DFT results

formula, system, functional, "shortest interfacial N–Ir bond, adsorbate N to surface Ir [Å]", carbon–nitrogen bond length in the adsorbate [Å], intra-adsorbate N–N bond length [Å]
(CH3)2NNH2 adsorbed on an Ir(111) slab already carrying 2.5 Me-amd per nm², "1.61 nm² cell, Me-amd: N,N'-dimethylacetamidinate", rev-vdW-DF2, 2.11, 1.46, 1.46